With DFT (r2SCAN), we obtain for La6GaFeO2 [Fm-3m] (remark: not the ground state) an average DOS within approximately ±0.4 eV of the Fermi level of 0.960 states/eV per atom, a near-E_F spin polarization of -21.55 % and a largest atomic spin magnetic moment of 3.560 μB.

Calculations on Sc3RhZn2 [P4/mmm, no. 123] with SG4 yield an average DOS within approximately ±0.4 eV of the Fermi level of 0.701 states/eV per atom.

Calculations on Ir6SiGe [I-42m, no. 121] with hybrid DFT (HSE06) yield an average DOS within approximately ±0.4 eV of the Fermi level of 0.396 states/eV per atom, a G_H of 140.6 GPa, an isotropic Young's modulus in the Voigt–Reuss–Hill (VRH) scheme of 369.8 GPa, a maximum zone-centre vibrational frequency of the computational cell of 421.0 1/cm, an E_mix (ref. Ir3Si and Ir3Ge, both I4/mcm) of 3.417 meV/atom and a ν (Hill average) of 0.315.

With DFT (r2SCAN), we obtain for ZrTiW4Mo6 [C2/m] (on the lattice of ZrTiV4Mo6) an average DOS within approximately ±0.4 eV of the Fermi level of 0.567 states/eV per atom.